When Pt3Ir2Co5 (space group P3m1) is calculated with PET-OMat-S (machine-learned potential), the bulk modulus B0 is 230 GPa. We ran LDA on NbMnGa (space group P63/mmc) and found that its bulk modulus B0 is 184 GPa. We ran PBEsol on Ti₅MoRh₄ (space group P4/mmm, tetragonal) and found that its bulk modulus B0 is 204 GPa. We ran MACE-MPA-0 (machine-learned potential) on MnTiF₆ (space group Fm-3m, cubic) and found that its bulk modulus B0 is 89 GPa. We ran SevenNet-l3i5 (machine-learned potential) on ZrPt₅Cu₂ (space group I4/mmm, tetragonal) and found that its bulk modulus B0 is 198 GPa. We ran PBEsol on SrCaTiO₄ (space group Cmcm, orthorhombic) (on the lattice of SrCaGeO4) and found that its bulk modulus B0 is 176 GPa. When Cd₅Zn₂Se₂Te₅ (space group R3m, rhombohedral) is calculated with SevenNet-0 (machine-learned potential), the bulk modulus B0 is 37 GPa. We ran PET-MAD-S 1.6 (machine-learned potential) on ordered PbS₀.₂₅Se₀.₇₅ (space group R-3m, rhombohedral) and found that its bulk modulus B0 is 49 GPa. When ordered Si₀.₅Ge₀.₁Sn₀.₄ (space group R3m, rhombohedral) is calculated with PET-MAD-S 1.6 (machine-learned potential), the bulk modulus B0 is 61 GPa. We ran PBEsol on orthorhombic NiSe₂ and found that its bulk modulus B0 is 110 GPa. When W₄S₂Te₃Se₃ (space group Pm, monoclinic) is calculated with r2SCAN+rVV10, the bulk modulus B0 is 49 GPa. When TaRuNi₄ (space group F-43m, cubic) is calculated with SevenNet-0 (machine-learned potential), the bulk modulus B0 is 227 GPa. We ran r2SCAN on Co5WSi4 (space group P4/mmm) and found that its bulk modulus B0 is 250 GPa. When Zr₆RuSi₂ (space group P-62m, hexagonal) is calculated with PBEsol, the bulk modulus B0 is 133 GPa. When Pt₄Au₂Ag₃ (space group C2/m, monoclinic) is calculated with PET-OMat-S (machine-learned potential), the bulk modulus B0 is 158 GPa. When Sr₂CuGe (space group R3m, rhombohedral) is calculated with r2SCAN (remark: doubtful: differences from other cells or methods may come from unequal k-meshes, smearings or other settings), the bulk modulus B0 is 22 GPa. We ran r2SCAN+D3(BJ) on La₂CI₂ (space group P-3m1, trigonal) (on the lattice of Y2CI2) and found that its bulk modulus B0 is 76 GPa. When Ta₆PtAl (space group Pm-3, cubic) (on the lattice of V6PtAl) is calculated with PBEsol, the bulk modulus B0 is 518 GPa. We ran PET-OMat-S (machine-learned potential) on LiAu₄Sn (space group F-43m, cubic) and found that its bulk modulus B0 is 89 GPa. When Ti4MoGa (space group P4/mcc) is calculated with HSE06, the bulk modulus B0 is 137 GPa. We ran r2SCAN on Ti₂Ir₂Co₂MgGa (space group P-4m2, tetragonal) and found that its bulk modulus B0 is 182 GPa. We ran SevenNet-0 (machine-learned potential) on Hf₅Se₄ (space group I4/m, tetragonal) and found that its bulk modulus B0 is 76 GPa. When PdCoNiSi₆ (space group Imm2, orthorhombic) is calculated with MACE-MPA-0 (machine-learned potential), the bulk modulus B0 is 156 GPa. When W₂Ru₅Co (space group Amm2, orthorhombic) is calculated with PBEsol, the bulk modulus B0 is 334 GPa. We ran MACE-MPA-0 (machine-learned potential) on BaMgZnGa₂ (space group C2, monoclinic) and found that its bulk modulus B0 is 37 GPa. When CoPtPdNi5 (space group P4/mmm) is calculated with EAM (force field), the bulk modulus B0 is 179 GPa. When ZrMn₂Pd₉ (space group P4/mmm, tetragonal) is calculated with PET-OMat-S (machine-learned potential), the bulk modulus B0 is 144 GPa. When InB₄P₄Sb (space group Imm2, orthorhombic) is calculated with MACE-MPA-0 (machine-learned potential), the bulk modulus B0 is 112 GPa. When CSe₂ (space group Cmce, orthorhombic) (at 0.5 GPa) is calculated with r2SCAN+D3(BJ), the bulk modulus B0 is 10 GPa. We ran PET-OMat-S (machine-learned potential) on KRbCd₂Rh₂Cl₁₂ (space group C2, monoclinic) and found that its bulk modulus B0 is 17 GPa. When MgIrRuFeC (space group Pmmm) is calculated with MACE-MPA-0 (machine-learned potential) (remark: not the ground state), the bulk modulus B0 is 193 GPa. We ran PBEsol on WPd₃ (space group Pm-3m, cubic) and found that its bulk modulus B0 is 249 GPa.